DFT results

formula	space group	case	method	remark	result
the gas-phase reaction La(Me-amd)3 + H2O → La(OH)(Me-amd)2 + HMe-amd	-	Me-amd: N,N'-dimethylacetamidinato	transition-state theory on r2SCAN-D4//PBE0-D3(BJ)	not checked against measurements; the saddle lies below the separated products; the reactants first form a complex; the barrier from the reactants' complex may be much higher; at the collision or kT/h limit	log10 of the pseudo-first-order rate constant in s⁻¹ at 100 Pa of co-reactant and 400 °C 6.9
free-standing (111) slab of cubic (Fm-3m) ZrO$_{2}$ with 5 cation layers	-	NH groups replacing surface oxygen one for one, 2 per 45 Å² on each face	r2SCAN+rVV10	not checked against measurements; the film left that phase as it relaxed, and what it became depends on the search	slab excess energy over the bulk crystal and isolated NH$_{3}$ and H$_{2}$O at 0 K, divided by the combined area of both faces 1.879 J m-2; relative energy ΔE with the bulk m-phase (P21/c) and isolated NH$_{3}$ and H$_{2}$O at 0 K as reference states 662.3 meV per cation
W	Im-3m	ordered V-for-W substitution (1 per 16 W sites), neutral W$_{15}$V supercell, space group Pm-3m, uniaxial tension along [100], transverse stresses relaxed	r²SCAN	-	σ$_{true}$ at 15% tensile strain 32.7 GPa; σ$_{true}$ at 17.5% tensile strain 33.1 GPa; σ$_{true}$ at 18.8% tensile strain 32.8 GPa; σ$_{true}$ at 20% tensile strain 31.9 GPa
bare (001) surface of monoclinic HfO$_{2}$	-	surface Hf atom (bonded to 4 O, and to 2 Cl of the adsorbate; 0.8 Å below the adsorbate-free surface's top heavy atom) beside reacted TaCl5 (split into Cl4Ta (on Hf and O) and Cl (on Hf)), surface coverage 0.95 nm⁻²	r2SCAN+rVV10	the surface is metastable, as it has a lower form; other products may be lower	length of the shortest hafnium–oxygen bond 1.92 Å; longest Hf–O bond 2.15 Å; min. Hf-Cl bond length (Cl in adsorbate) 2.56 Å; max. Hf-Cl bond length (substrate-adsorbate) 2.84 Å
In-Ga-Zn oxide (amorphous, 2:1:1 metal atomic ratio)	-	O atom (bonded to 3 In and 1 Ga; 3.36 Å from the defect) at interstitial H (charge -1; as a hydroxyl; nearest metals In at 2.4 Å, Ga at 2.5 Å, In at 2.8 Å, In at 2.8 Å and In at 3.2 Å)	r²SCAN	not checked against measurements; a learned potential made the glass; it may ionize in a larger cell; metals trap two of the electrons, and in HSE06 such forms are almost never as stable as charge +1; includes a lasting rearrangement of the glass; without the cell's charged background, about 0.2 eV higher per unit of positive charge; with the core hole its sign may differ	initial-state O 1s binding energy relative to the average for oxygen in the defect-free film 0.15 eV; O 1s binding energy shift without final-state effects, relative to the same atom in the absence of the defect 0.16 eV
Ge-substituted AlP (F-43m, 1.56% Ge occupancy on the Al site, 3.8×10²⁰ cm⁻³)	-	periodically doped with neutral impurities, r2SCAN cell parameters from before doping, excluding SOC	LAK on r2SCAN geometries	the same calculation in HSE06 missed its lab check; dopant states pin the Fermi level, so the carrier count is an estimate	calculated doping-induced band gap change between the host-like band edges -0.006 eV
acetylacetone (enol) adsorbed on α-cristobalite SiO2(101) with 4.9 Si-H per nm²	-	molecular adsorbate, areal density 0.61 nm⁻²	ωB97M-V//r2SCAN+rVV10	not checked against measurements; at best metastable, as a reacted form is lower in r2SCAN+rVV10	ΔE$_{ads}$ (negative means binding) -0.48 eV
CH$_{3}$CH$_{2}$I* dissociation to CH$_{3}$CHI* + H* on CO/Mo(110) with 10.7 CO species/nm²	-	1.12 nm² of surface per periodic cell	harmonic transition-state theory on r2SCAN+rVV10//rev-vdW-DF2	the same calculation in rev-vdW-DF2 missed its lab check on clean surfaces' barriers	200 °C forward rate constant, log10(k/s⁻¹) -2.8; 300 °C forward rate constant, log10(k/s⁻¹) -0.2; 400 °C forward rate constant, log10(k/s⁻¹) 1.6; log10 of the probability of reaction per impinging gas molecule at 300 °C, provided the layer does not block it -12.0
reaction Al(CH3CH(CH2)CH3)3* → Al(CH3CH(CH2)CH3)2* + CH3CH(CH2)CH3* on Al/Sc-terminated Al3Sc(111) precovered with 2.5 (Cp) per nm²	-	2.03 nm² of surface per periodic cell	rev-vdW-DF2	this method missed its lab check on clean surfaces' barriers; the surface itself rearranges; it binds differently on the clean surface	change in apparent activation energy relative to the clean surface, both measured from the gas phase 1.10 eV
amorphous In-Zn oxide (In:Zn = 1:2)	-	Zn atom (bonded to 3 O; to 4 O without the defect; 2.47 Å from the defect) at an O vacancy (charge +2; the missing O was bonded to 1 In and 3 Zn; nearest metals Zn at 1.8 Å, In at 2.5 Å, Zn at 2.5 Å, Zn at 2.6 Å and In at 3.3 Å)	r²SCAN	such values missed their lab check; a learned potential made the glass; includes a lasting rearrangement of the glass	C_Q (e²qQ/h) of ⁶⁷Zn 51.6 MHz; quadrupolar asymmetry parameter η$_{Q}$ 0.52
amorphous In2O3	-	O atom (bonded to 4 In; 2.82 Å from the defect) at an O vacancy with one H 2.8 Å away (charge -1; as H on metal; the missing O was bonded to 4 In; the metals nearest to the vacant site are In at 1.8 Å, In at 2.1 Å, In at 2.1 Å, In at 2.6 Å and In at 3.7 Å)	HSE06 on r2SCAN geometries	such values missed their lab check; a learned potential made the glass; it may ionize in a larger cell; metals trap two of the electrons, and in HSE06 such forms are almost never as stable as charge +1	NQCC C_Q for ¹⁷O 2.01 MHz
4H-SiC	P6$_{3}$mc	fluorine on the carbon site paired with a carbon monovacancy, hexagonal and quasi-cubic C sites, net spin 1 μB at charge +2 and 0 μB at charge +1, metastable configuration at charge +2	r2SCAN + one-dimensional multiphonon theory with HSE06 coupling	it has rearranged away from the named sites; such values missed their lab check badly, and real capture can be far faster	hole capture cross section by direct multiphonon emission at 300 K for the defect in charge state +1 2.6e-17 cm²
short-circuited bottom SrRuO$_{3}$(001) (SrO-terminated) / tetragonal P4mm BaTiO$_{3}$(001) / top SrVO$_{3}$(001) (SrO-terminated) capacitor	-	17 cation planes thick, ending in TiO2, cubic perovskite SrRuO3 and cubic perovskite SrVO3 strained to fit the film, abrupt single-domain model, polarized away from the top interface, reached by spontaneous reversal from the opposite polarity	r2SCAN+rVV10	the same calculation in HSE06 missed its lab check; sensitive to spin; a band edge is near the Fermi level in r2SCAN+rVV10, so carriers may spill into the film	n-type Schottky barrier with polarisation pointing away from the interface 0.55 eV; electron Schottky barrier height with polarization pointing toward the interface 0.19 eV; Φ$_{p}$ (P pointing away from the interface) 1.67 eV; p-type Schottky barrier with polarisation pointing towards the interface 2.03 eV
cyclo-C(CHCHO)CHCHCHCH adsorption structure on Rh(100)	-	-	rev-vdW-DF2	this method missed its lab check on binding energies	Gibbs adsorption energy within the harmonic approximation at 200 °C and 10 Pa -3.39 eV; Gibbs adsorption energy within the harmonic approximation at 300 °C and 10 Pa -3.07 eV; Gibbs adsorption energy within the harmonic approximation at 400 °C and 10 Pa -2.75 eV
a-InGaO (In:Ga = 3:1)	-	O atom (bonded to 4 In; 3.80 Å from the defect) at an O vacancy holding one H (charge -1; as H on metal; the missing O was bonded to 4 In; nearest metals In at 1.7 Å, In at 2.3 Å, In at 2.4 Å, In at 2.7 Å and In at 3.2 Å)	LAK on r2SCAN geometries	such values missed their lab check; a learned potential made the glass; it may ionize in a larger cell; metals trap two of the electrons, and in HSE06 such forms are almost never as stable as charge +1; the sign means little, as η is near 1	NQCC C_Q for ¹⁷O -2.41 MHz
C	Fd-3m	Ge on C's site next to Mg on C's site, charge -1, spin 1/2, about Cs symmetry, nucleus: Ge with 4 C at 1.86 to 2.01 Å and 1 Mg at 2.25 Å, part of the defect, 2.01 Å from the atom with the most spin	DD-PBE0 on HSE06 geometries	-	nuclear quadrupole coupling constant C$_{Q}$ of ⁷³Ge -39.1 MHz; Voronoi atomic spin population ρ 0.015 electrons
V_O near the a-La$_{2}$O$_{3}$/a-HfO$_{2}$ interface	-	at a depth of 3.2 Å in amorphous HfO$_{2}$ from interface 2, 3-fold coordinated by Hf	TASK	one site in one model; the same calculation in HSE06 missed its lab check	U_eff = E(q+1) + E(q−1) − 2E(q) at q = 0 0.78 eV; U_eff = E(q+1) + E(q−1) − 2E(q) at q = -1 0.03 eV
β-Si$_{3}$N$_{4}$(0001) with surface densities of 6.0 nm⁻² for OH and 6.0 nm⁻² for NH	-	gain peak (mostly the rock of CH3 bonded to N) in the infrared difference spectrum (after less before, reacting groups only, field normal to the surface, 20 cm-1 line width) of the step O-H* + Hf(NMe2)4 → O-Hf(NMe2)3* + HNMe2, cell covering 1.5 square nanometres	r2SCAN+rVV10	such values missed their lab check in r2SCAN+rVV10; the product may have lower forms	band position (harmonic approximation) 1287 1/cm
Al(C2H5)2Cp adsorbed on Al/Cu-terminated θ-CuAl2(101)	-	-	rev-vdW-DF2	-	nearest surface Cu distance from adsorbate Al 2.51 Å; shortest Al_ads–Al_surf distance 2.98 Å; nearest surface Al distance from adsorbate C 2.19 Å; maximum Al–C bond distance in the adsorbate 2.35 Å; longest intra-adsorbate C-C bond length 1.53 Å
InP	F-43m	Cd on In's site at the P core of the 30° Shockley partial, Burgers vector 1/6⟨112⟩, line along ⟨110⟩, glide plane (111), core structure: glide set, with its core atoms paired along the line, one defect per 16.7 Å of line	dielectric-dependent r2SCAN hybrid on r2SCAN geometries	the same calculation in r2SCAN missed its lab check in Si; includes the potential of a charged line, which depends on the cell	defect–dislocation binding energy for q = -1, positive for attraction 0.41 eV
bare Cu(100) slab	-	surface Cu atom (bonded to 8 Cu, and to F of the adsorbate; 0.1 Å above the adsorbate-free surface's top heavy atom; one of 4 alike) beside reacted F2 (split into 2 × F (on Cu)), surface coverage 0.99 nm⁻²	r2SCAN+rVV10	other products may be lower	Cu-Cu bond length (min) 2.47 Å; longest Cu-Cu bond distance 2.68 Å; length of the Cu-F bond to the adsorbed species 1.93 Å
adlayer of CN on the Al-terminated (110) surface of D0₂₃-type ZrAl$_{3}$	-	1.47 nm² of surface per periodic cell	rev-vdW-DF2	not checked against measurements	adsorbate formation energy, averaged over all adsorbates at 0.7/nm², with respect to CH$_{4}$(g), NH$_{3}$(g) and H$_{2}$(g) 1.96 eV; adsorbate formation energy, averaged over all adsorbates at 2.7/nm², with respect to CH$_{4}$(g), NH$_{3}$(g) and H$_{2}$(g) 1.96 eV
Br-doped InGaZnO$_{4}$ (R3m, 2.78% of O sites substituted, 1.4×10²¹ cm⁻³)	-	separate Ga and Zn layers, neutral dopants (periodic supercell), site neighbored by 1 Ga and 3 Zn, pristine r2SCAN lattice, site symmetry C$_{s}$, spin-orbit coupling excluded	LAK on r2SCAN geometries	the same calculation in HSE06 missed its lab check	calculated doping-induced band gap change between the host-like band edges 0.179 eV
addition MoO$_{2}$Br$_{2}$(g) + H$_{2}$S(g) → MoO(OH)(SH)Br$_{2}$(g)	-	-	transition-state theory with Eckart tunneling on r2SCAN-D4//ωB97X-D3(BJ)	not checked against measurements; may be far slower at low pressure	log10 of the high-pressure-limit rate constant (cm³ molecule⁻¹ s⁻¹) at 100 °C -23.0; log10 of the high-pressure-limit rate constant (cm³ molecule⁻¹ s⁻¹) at 200 °C -21.1; log10 of the high-pressure-limit rate constant (cm³ molecule⁻¹ s⁻¹) at 300 °C -19.8; log10 of the high-pressure-limit rate constant (cm³ molecule⁻¹ s⁻¹) at 400 °C -18.9